Calculated properties

Within DFT-PBEsol, diffusion of the Cl_O-V_O complex in cubic scandium oxide (path: the lowest for long-range travel, charge +3) (remark: a rival form or path lies close; not checked against measurements) is found to have a lowest principal value of the saddle's elastic dipole less the ground state's orientation average (positive if it expands the crystal) of -3.0 eV, a middle principal value of the saddle's elastic dipole less the ground state's orientation average (positive if it expands the crystal) of -0.7 eV and a highest principal value of the saddle's elastic dipole less the ground state's orientation average (positive if it expands the crystal) of 15.3 eV.
Interstitial H (Hᵢ) diffusion in zinc-blende indium phosphide (path: the lowest for long-range travel, charge +1) was studied in DFT-PBEsol (remark: the same calculation in r2SCAN missed its lab check), where its lowest principal value of the saddle's elastic dipole less the ground state's orientation average (positive if it expands the crystal) equals -8.3 eV, its middle principal value of the saddle's elastic dipole less the ground state's orientation average (positive if it expands the crystal) equals -2.0 eV and its highest principal value of the saddle's elastic dipole less the ground state's orientation average (positive if it expands the crystal) equals -1.5 eV.
Diffusion of the Si_Ga-V_Ga complex in β-gallium oxide in C2/m (path: the lowest for long-range travel within one plane, charge -2) was studied in DFT-PBEsol (remark: depends on the cell's size; a rival form or path lies close; not checked against measurements), where its lowest principal value of the saddle's elastic dipole less the ground state's orientation average (positive if it expands the crystal) equals -3.9 eV, its middle principal value of the saddle's elastic dipole less the ground state's orientation average (positive if it expands the crystal) equals 2.2 eV and its highest principal value of the saddle's elastic dipole less the ground state's orientation average (positive if it expands the crystal) equals 10.0 eV.
Within DFT-HSE06, interstitial Na (Naᵢ) diffusion in diamond (carbon) (path: the lowest for long-range travel, charge +1) (remark: the same calculation in r2SCAN missed its lab check) is found to have a lowest principal value of the saddle's elastic dipole less the ground state's orientation average (positive if it expands the crystal) of -28.2 eV, a middle principal value of the saddle's elastic dipole less the ground state's orientation average (positive if it expands the crystal) of 18.3 eV and a highest principal value of the saddle's elastic dipole less the ground state's orientation average (positive if it expands the crystal) of 18.3 eV.
Within DFT-r2SCAN, C migration by the interstitial mechanism in CuAu-I ordered InGaAs2 in P-4m2 (an ordered alloy, path: the lowest for long-range travel within one plane, charge +2) (remark: a rival form or path lies close; not checked against measurements) is found to have a lowest principal value of the saddle's elastic dipole less the ground state's orientation average (positive if it expands the crystal) of -5.0 eV, a middle principal value of the saddle's elastic dipole less the ground state's orientation average (positive if it expands the crystal) of 3.8 eV and a highest principal value of the saddle's elastic dipole less the ground state's orientation average (positive if it expands the crystal) of 5.9 eV.
Within RPBE, interstitial F (Fᵢ) diffusion in alpha-cobalt (path: the lowest for long-range travel) (remark: a rival form or path lies close; this method missed its lab check) is found to have a lowest principal value of the saddle's elastic dipole less the ground state's orientation average (positive if it expands the crystal) of -3.1 eV, a middle principal value of the saddle's elastic dipole less the ground state's orientation average (positive if it expands the crystal) of 0.7 eV and a highest principal value of the saddle's elastic dipole less the ground state's orientation average (positive if it expands the crystal) of 2.3 eV.
Diffusion of the Ag_Rh-V_Rh complex in rhodium in Fm-3m (path: the lowest for long-range travel) was studied in RPBE (remark: the same calculation in PBEsol missed its lab check), where its lowest principal value of the saddle's elastic dipole less the ground state's orientation average (positive if it expands the crystal) equals -1.4 eV, its middle principal value of the saddle's elastic dipole less the ground state's orientation average (positive if it expands the crystal) equals 2.5 eV and its highest principal value of the saddle's elastic dipole less the ground state's orientation average (positive if it expands the crystal) equals 12.5 eV.
Diffusion of the Cl_O-V_O complex in α-quartz germanium dioxide (path: the lowest for long-range travel along one line, charge +1) was studied in DFT-PBEsol (remark: a rival form or path lies close; not checked against measurements), where its lowest principal value of the saddle's elastic dipole less the ground state's orientation average (positive if it expands the crystal) equals -2.8 eV, its middle principal value of the saddle's elastic dipole less the ground state's orientation average (positive if it expands the crystal) equals -0.5 eV and its highest principal value of the saddle's elastic dipole less the ground state's orientation average (positive if it expands the crystal) equals 2.0 eV.
H migration by the interstitial mechanism in zinc-blende GaP in F-43m (path: the lowest for long-range travel, charge -1) was studied in DFT-PBEsol (remark: not checked against measurements), where its lowest principal value of the saddle's elastic dipole less the ground state's orientation average (positive if it expands the crystal) equals -5.2 eV, its middle principal value of the saddle's elastic dipole less the ground state's orientation average (positive if it expands the crystal) equals 2.9 eV and its highest principal value of the saddle's elastic dipole less the ground state's orientation average (positive if it expands the crystal) equals 2.9 eV.
Diffusion of the F_O-V_O complex in tetragonal rutile tin dioxide (path: the lowest for long-range travel, charge +3) was studied in DFT-r2SCAN (remark: the pair may not be bound; a rival form or path lies close; not checked against measurements), where its lowest principal value of the saddle's elastic dipole less the ground state's orientation average (positive if it expands the crystal) equals -4.7 eV, its middle principal value of the saddle's elastic dipole less the ground state's orientation average (positive if it expands the crystal) equals 0.3 eV and its highest principal value of the saddle's elastic dipole less the ground state's orientation average (positive if it expands the crystal) equals 3.3 eV.
Diffusion of the Pd_Ni-V_Ni complex in B31 nickel monosilicide (path: the lowest for long-range travel) was studied in RPBE (remark: a rival form or path lies close; not checked against measurements), where its lowest principal value of the saddle's elastic dipole less the ground state's orientation average (positive if it expands the crystal) equals 1.8 eV, its middle principal value of the saddle's elastic dipole less the ground state's orientation average (positive if it expands the crystal) equals 5.6 eV and its highest principal value of the saddle's elastic dipole less the ground state's orientation average (positive if it expands the crystal) equals 7.5 eV.
Within RPBE, diffusion of the Cu_Mo-V_Mo complex in body-centered cubic molybdenum (path: the lowest for long-range travel) (remark: the same calculation in PBEsol missed its lab check) is found to have a lowest principal value of the saddle's elastic dipole less the ground state's orientation average (positive if it expands the crystal) of -3.9 eV, a middle principal value of the saddle's elastic dipole less the ground state's orientation average (positive if it expands the crystal) of 0.6 eV and a highest principal value of the saddle's elastic dipole less the ground state's orientation average (positive if it expands the crystal) of 2.0 eV.
Within DFT-HSE06, interstitial Fe (Feᵢ) diffusion in ordered Hf₀.₅Zr₀.₅O₂ in Pc (an ordered alloy, path: the lowest for long-range travel along one line, charge 0) (remark: a rival form or path lies close; the supercell may bias an open shell's anisotropy; not checked against measurements) is found to have a lowest principal value of the saddle's elastic dipole less the ground state's orientation average (positive if it expands the crystal) of -5.1 eV, a middle principal value of the saddle's elastic dipole less the ground state's orientation average (positive if it expands the crystal) of 1.1 eV and a highest principal value of the saddle's elastic dipole less the ground state's orientation average (positive if it expands the crystal) of 14.7 eV.
Within DFT-r2SCAN, interstitial B (Bᵢ) diffusion in copper in Fm-3m (path: the lowest for long-range travel) (remark: the same calculation in PBEsol missed its lab check) is found to have a lowest principal value of the saddle's elastic dipole less the ground state's orientation average (positive if it expands the crystal) of -6.2 eV, a middle principal value of the saddle's elastic dipole less the ground state's orientation average (positive if it expands the crystal) of -1.2 eV and a highest principal value of the saddle's elastic dipole less the ground state's orientation average (positive if it expands the crystal) of 12.2 eV.
Within DFT-r2SCAN, diffusion of the Sn_Ir-V_Ir complex in face-centered cubic iridium (path: the lowest for long-range travel) (remark: the same calculation in PBEsol missed its lab check) is found to have a lowest principal value of the saddle's elastic dipole less the ground state's orientation average (positive if it expands the crystal) of -0.2 eV, a middle principal value of the saddle's elastic dipole less the ground state's orientation average (positive if it expands the crystal) of 5.2 eV and a highest principal value of the saddle's elastic dipole less the ground state's orientation average (positive if it expands the crystal) of 19.0 eV.
Interstitial H (Hᵢ) diffusion in diamond cubic silicon (path: the lowest for long-range travel, charge +1) was studied in DFT-r2SCAN (remark: this method missed its lab check), where its lowest principal value of the saddle's elastic dipole less the ground state's orientation average (positive if it expands the crystal) equals -4.0 eV, its middle principal value of the saddle's elastic dipole less the ground state's orientation average (positive if it expands the crystal) equals -3.6 eV and its highest principal value of the saddle's elastic dipole less the ground state's orientation average (positive if it expands the crystal) equals -1.8 eV.
Interstitial Cl (Clᵢ) diffusion in wurtzite beryllium oxide (path: the lowest for long-range travel, charge -1) was studied in DFT-PBEsol (remark: a rival form or path lies close; not checked against measurements), where its lowest principal value of the saddle's elastic dipole less the ground state's orientation average (positive if it expands the crystal) equals -5.4 eV, its middle principal value of the saddle's elastic dipole less the ground state's orientation average (positive if it expands the crystal) equals -2.6 eV and its highest principal value of the saddle's elastic dipole less the ground state's orientation average (positive if it expands the crystal) equals 12.7 eV.
Interstitial P (Pᵢ) diffusion in zircon (ZrSiO₄) (path: the lowest for long-range travel along one line, charge -1) was studied in DD-r²SCAN (remark: a rival form or path lies close; not checked against measurements), where its lowest principal value of the saddle's elastic dipole less the ground state's orientation average (positive if it expands the crystal) equals -11.0 eV, its middle principal value of the saddle's elastic dipole less the ground state's orientation average (positive if it expands the crystal) equals -4.0 eV and its highest principal value of the saddle's elastic dipole less the ground state's orientation average (positive if it expands the crystal) equals 9.3 eV.
Within DFT-r2SCAN, interstitial Zr (Zrᵢ) diffusion in hexagonal lanthanum oxide (path: the lowest for long-range travel within one plane, charge +4) (remark: not checked against measurements) is found to have a lowest principal value of the saddle's elastic dipole less the ground state's orientation average (positive if it expands the crystal) of -0.5 eV, a middle principal value of the saddle's elastic dipole less the ground state's orientation average (positive if it expands the crystal) of 6.2 eV and a highest principal value of the saddle's elastic dipole less the ground state's orientation average (positive if it expands the crystal) of 8.6 eV.
Within DFT-r2SCAN, Ru migration by the interstitial mechanism in alpha-Al2O3 in R-3c (path: the lowest for long-range travel along one line, charge +2) (remark: not checked against measurements) is found to have a lowest principal value of the saddle's elastic dipole less the ground state's orientation average (positive if it expands the crystal) of 3.2 eV, a middle principal value of the saddle's elastic dipole less the ground state's orientation average (positive if it expands the crystal) of 11.6 eV and a highest principal value of the saddle's elastic dipole less the ground state's orientation average (positive if it expands the crystal) of 14.4 eV.
Within DFT-r2SCAN, He migration by the interstitial mechanism in 4H-SiC in P63mc (path: the lowest for long-range travel within one plane, charge 0) (remark: a rival form or path lies close; not checked against measurements) is found to have a lowest principal value of the saddle's elastic dipole less the ground state's orientation average (positive if it expands the crystal) of -5.0 eV, a middle principal value of the saddle's elastic dipole less the ground state's orientation average (positive if it expands the crystal) of 5.6 eV and a highest principal value of the saddle's elastic dipole less the ground state's orientation average (positive if it expands the crystal) of 8.7 eV.
Within DFT-PBEsol, Ti migration by the interstitial mechanism in beta-Si3N4 in P63/m (path: the lowest for long-range travel along one line, charge +2) (remark: the supercell may bias an open shell's anisotropy; not checked against measurements) is found to have a lowest principal value of the saddle's elastic dipole less the ground state's orientation average (positive if it expands the crystal) of -4.0 eV, a middle principal value of the saddle's elastic dipole less the ground state's orientation average (positive if it expands the crystal) of -2.9 eV and a highest principal value of the saddle's elastic dipole less the ground state's orientation average (positive if it expands the crystal) of 6.5 eV.
Interstitial Hf (Hfᵢ) diffusion in baddeleyite (zirconia) (path: the lowest for long-range travel along one line, charge +4) was studied in DFT-r2SCAN (remark: a rival form or path lies close; not checked against measurements), where its lowest principal value of the saddle's elastic dipole less the ground state's orientation average (positive if it expands the crystal) equals -5.9 eV, its middle principal value of the saddle's elastic dipole less the ground state's orientation average (positive if it expands the crystal) equals 9.8 eV and its highest principal value of the saddle's elastic dipole less the ground state's orientation average (positive if it expands the crystal) equals 18.9 eV.
Within DFT-HSE06, interstitial Na (Naᵢ) diffusion in alpha-quartz silica in P3₂21 (path: the lowest for long-range travel along one line, charge +1) (remark: not checked against measurements) is found to have a lowest principal value of the saddle's elastic dipole less the ground state's orientation average (positive if it expands the crystal) of -2.1 eV, a middle principal value of the saddle's elastic dipole less the ground state's orientation average (positive if it expands the crystal) of 0.3 eV and a highest principal value of the saddle's elastic dipole less the ground state's orientation average (positive if it expands the crystal) of 2.4 eV.
Interstitial Na (Naᵢ) diffusion in wurtzite aluminum nitride (path: the lowest for long-range travel within one plane, charge +1) was studied in DFT-PBEsol (remark: depends on the cell's size; not checked against measurements), where its lowest principal value of the saddle's elastic dipole less the ground state's orientation average (positive if it expands the crystal) equals -0.8 eV, its middle principal value of the saddle's elastic dipole less the ground state's orientation average (positive if it expands the crystal) equals -0.6 eV and its highest principal value of the saddle's elastic dipole less the ground state's orientation average (positive if it expands the crystal) equals 15.1 eV.
Within DFT-PBEsol, diffusion of the Si_Ga-V_Ga complex in wurtzite gallium nitride (path: the lowest for long-range travel within one plane, charge -2) (remark: a rival form or path lies close; not checked against measurements) is found to have a lowest principal value of the saddle's elastic dipole less the ground state's orientation average (positive if it expands the crystal) of -12.0 eV, a middle principal value of the saddle's elastic dipole less the ground state's orientation average (positive if it expands the crystal) of -8.9 eV and a highest principal value of the saddle's elastic dipole less the ground state's orientation average (positive if it expands the crystal) of 4.3 eV.
Within DFT-r2SCAN, interstitial Cl (Clᵢ) diffusion in bixbyite yttrium oxide (path: the lowest for long-range travel, charge -1) (remark: a rival form or path lies close; not checked against measurements) is found to have a lowest principal value of the saddle's elastic dipole less the ground state's orientation average (positive if it expands the crystal) of -2.1 eV, a middle principal value of the saddle's elastic dipole less the ground state's orientation average (positive if it expands the crystal) of 0.9 eV and a highest principal value of the saddle's elastic dipole less the ground state's orientation average (positive if it expands the crystal) of 7.3 eV.
Within DFT-r2SCAN, interstitial Ni (Niᵢ) diffusion in zinc-blende Si₀.₅Ge₀.₅ (an ordered alloy, path: the lowest for long-range travel, charge 0) (remark: not checked against measurements) is found to have a lowest principal value of the saddle's elastic dipole less the ground state's orientation average (positive if it expands the crystal) of -3.5 eV, a middle principal value of the saddle's elastic dipole less the ground state's orientation average (positive if it expands the crystal) of -3.0 eV and a highest principal value of the saddle's elastic dipole less the ground state's orientation average (positive if it expands the crystal) of 1.2 eV.
Within DFT-PBEsol, interstitial Na (Naᵢ) diffusion in bixbyite indium oxide (path: the lowest for long-range travel, charge +1) (remark: a rival form or path lies close; not checked against measurements) is found to have a lowest principal value of the saddle's elastic dipole less the ground state's orientation average (positive if it expands the crystal) of -2.0 eV, a middle principal value of the saddle's elastic dipole less the ground state's orientation average (positive if it expands the crystal) of 7.5 eV and a highest principal value of the saddle's elastic dipole less the ground state's orientation average (positive if it expands the crystal) of 10.9 eV.
Interstitial Fe (Feᵢ) diffusion in monoclinic hafnium oxide (path: the lowest for long-range travel within one plane, charge 0) was studied in DFT-r2SCAN (remark: the supercell may bias an open shell's anisotropy; not checked against measurements), where its lowest principal value of the saddle's elastic dipole less the ground state's orientation average (positive if it expands the crystal) equals -2.3 eV, its middle principal value of the saddle's elastic dipole less the ground state's orientation average (positive if it expands the crystal) equals 16.8 eV and its highest principal value of the saddle's elastic dipole less the ground state's orientation average (positive if it expands the crystal) equals 19.2 eV.
Diffusion of the O_C-V_C complex in rock-salt titanium carbide (path: the lowest for long-range travel) was studied in DFT-PBEsol (remark: a rival form or path lies close; not checked against measurements), where its lowest principal value of the saddle's elastic dipole less the ground state's orientation average (positive if it expands the crystal) equals -4.0 eV, its middle principal value of the saddle's elastic dipole less the ground state's orientation average (positive if it expands the crystal) equals 4.4 eV and its highest principal value of the saddle's elastic dipole less the ground state's orientation average (positive if it expands the crystal) equals 24.5 eV.
Within RPBE, diffusion of the Ag_Ru-V_Ru complex in hcp ruthenium in P6₃/mmc (path: the lowest for long-range travel) (remark: a rival form or path lies close; the same calculation in PBEsol missed its lab check) is found to have a lowest principal value of the saddle's elastic dipole less the ground state's orientation average (positive if it expands the crystal) of -0.4 eV, a middle principal value of the saddle's elastic dipole less the ground state's orientation average (positive if it expands the crystal) of 2.3 eV and a highest principal value of the saddle's elastic dipole less the ground state's orientation average (positive if it expands the crystal) of 13.3 eV.